Simulation summary

According to GW (G0W0@r2SCAN), ordered Na<sub>0.5</sub>Li<sub>0.5</sub>ScS<sub>2</sub> (space group #156) has a theoretical lowest direct bandgap of 4.150 eV.
According to PBE0@PBE, rosiaite (PbSb<sub>2</sub>O<sub>6</sub>) ((0001) plane strained biaxially by -3%) has a theoretical lowest direct bandgap of 4.823 eV.
At the r2SCAN level, CdHg2Zn2S5 (space group R3m) (at 2 GPa) shows a theoretical lowest direct bandgap of 0.707 eV.
At the PBEsol level, K5AgO2Te (space group P4/mmm) shows a theoretical lowest direct bandgap of 1.656 eV.
According to HSE06, ordered In<sub>0.125</sub>Al<sub>0.875</sub>As (space group #25) has a theoretical lowest direct bandgap of 2.000 eV and a hole effective mass m<sub>h</sub>* harmonically averaged over directions of 0.277 m₀.
At the LDA level, ordered Cs<sub>0.5</sub>Rb<sub>0.5</sub>H (space group #123) shows a theoretical lowest direct bandgap of 2.634 eV.
According to vdW-DF3-opt2, TlPb<sub>2</sub>F<sub>5</sub> (space group #139) has a theoretical lowest direct bandgap of 3.580 eV.
According to evGW0@PBEsol, Ge<sub>2</sub>SiN<sub>4</sub> (space group #122) (-2% uniaxial deformation along [001]) has a theoretical lowest direct bandgap of 4.639 eV and a median optical transition energy of 11.01 eV.